Calculated properties

HfO2(001) (monoclinic, clean surface), surface Hf atom (bonded to 4 O, and to O of the adsorbate; 0.8 Å below the adsorbate-free surface's top heavy atom) beside reacted iPrOH (split into C3H7O (on Hf) and H (on O)), surface coverage 0.95 nm⁻²
functional: HSE06 ΔSCF on r2SCAN+rVV10 geometries
remark: its lab check passed, but had no case like this; the surface is metastable, as it has a lower form; other products may be lower; less sure for a transition metal in a compound
E_B(Hf 4f7/2) − E_B(substrate Hf 4f7/2): -0.35 eV